{"compound": "pristine (111) facet of Al", "system": "ordered monolayer of the phosphonic acid C8H19O3P (R-PO(OH)2 → RPO3* + H2, R = octyl), 3.63 molecules per nm², 1 per cell", "method": "r2SCAN+rVV10 on rev-vdW-DF2 geometries", "remark": "not checked against measurements", "work function of the unfunctionalized surface [eV]": 4.17}
{"compound": "pristine (100) facet of Cu", "system": "ordered monolayer of the thiol C11H25NS (R-SH → RS* + ½ H2, R = 11-aminoundecyl), 4.51 molecules per nm², 2 per cell", "method": "r2SCAN+rVV10 on rev-vdW-DF2 geometries", "remark": "not checked against measurements", "work function of the unfunctionalized surface [eV]": 4.65}